Calculated properties

monoclinic hafnium oxide (P2<sub>1</sub>/c, no. 14), pair made of an Al atom occupying a Hf lattice site and interstitial Cu, charge +3, spin 1/2, about C1 symmetry, nucleus: O with 3 Hf at 2.14 to 2.20 Å, with the most spin | DD-PBE0 on HSE06 geometries | isotropic ¹⁷O hyperfine coupling a: -46.6 MHz | axial ¹⁷O hyperfine coupling b (A∥ = a + 2b): -115 MHz | quadrupole coupling eQVzz/h of ¹⁷O: -11.9 MHz | net spin on the atom (in its Voronoi cell): 0.726 electrons
α-Al2O3 (R-3c), Rh on Al's site, charge -3, spin 1/2, about C1 symmetry, nucleus: O with 3 Al at 1.78 to 1.88 Å, 2.56 Å from the atom with the most spin | r2SCAN on HSE06 geometries (remark: this charge is never the stable one; in a test radical the isotropic part was over 25% off the all-electron value) | isotropic ¹⁷O hyperfine coupling a: -19.0 MHz | axial ¹⁷O hyperfine coupling b (A∥ = a + 2b): -3.63 MHz
monoclinic zirconia (P2<sub>1</sub>/c, no. 14), Os atom occupying a Zr lattice site, charge +2, spin 1, about C1 symmetry, nucleus: O with 1 Os at 2.01 Å and 3 Zr at 2.21 to 2.35 Å, 2.01 Å from the atom with the most spin | PBEsol on HSE06 geometries | isotropic ¹⁷O hyperfine coupling a: -2.02 MHz | axial ¹⁷O hyperfine coupling b (A∥ = a + 2b): -4.29 MHz | quadrupole coupling eQVzz/h of ¹⁷O: -5.15 MHz | net spin on the atom (in its Voronoi cell): 0.083 electrons
ordered Hf<sub>0.5</sub>Zr<sub>0.5</sub>O<sub>2</sub> (Pc, no. 7), pair made of a La atom occupying a Zr lattice site and an Y atom occupying a Hf lattice site, polar orthorhombic phase, Hf and Zr in alternate (001) planes, charge -1, spin 1/2, about C1 symmetry, nucleus: O with 1 O at 2.08 Å, 2 Hf at 2.19 to 2.34 Å and 2 Zr at 2.21 to 2.27 Å, 2.08 Å from the atom with the most spin | DD-PBE0 on HSE06 geometries (remark: this charge is never the stable one) | isotropic ¹⁷O hyperfine coupling a: -66.3 MHz | axial ¹⁷O hyperfine coupling b (A∥ = a + 2b): -64.2 MHz | quadrupole coupling eQVzz/h of ¹⁷O: -6.26 MHz | net spin on the atom (in its Voronoi cell): 0.393 electrons
low quartz (silica), pair made of a B atom occupying a Si lattice site and a S atom occupying an O lattice site, charge 0, spin 1/2, about C1 symmetry, nucleus: O with 2 Si at 1.61 to 1.62 Å, 2.96 Å from the atom with the most spin | r2SCAN on HSE06 geometries (remark: in a test radical the isotropic part was over 25% off the all-electron value) | isotropic ¹⁷O hyperfine coupling a: -2.39 MHz | axial ¹⁷O hyperfine coupling b (A∥ = a + 2b): -4.18 MHz
alpha-quartz GeO2 (P3121), Al on Ge's site next to F on O's site, charge +1, spin 1/2, about C1 symmetry, nucleus: O with 1 Al at 1.82 Å and 1 Ge at 1.84 Å, with the most spin | r2SCAN on HSE06 geometries (remark: HSE06, which gave the structure, may spread the hole too far; in a test radical the isotropic part was over 25% off the all-electron value) | isotropic ¹⁷O hyperfine coupling a: -79.5 MHz | axial ¹⁷O hyperfine coupling b (A∥ = a + 2b): -101 MHz